compound & system & functional & remark & distance from La to Si (the 2 nearest Si among the neighbors of La and of its starting site) [Å] & distance from La to Si (the 3rd nearest Si among the neighbors of La and of its starting site) [Å] & distance from La to Ge (the nearest Ge among the neighbors of La and of its starting site) [Å] & distance from La to Si (the 4th nearest Si among the neighbors of La and of its starting site) [Å] \\
\hline
zinc-blende Ge$_{0.5}$Si$_{0.5}$ & La$_{Ge}$, ordered supercell, defect charge -1, La displaced from the lattice site, akin to a vacancy–interstitial complex & hybrid DFT (HSE06) & from a small supercell, whose images affect the defect strongly & 2.83 & 3.01 & 3.05 & 3.05 \\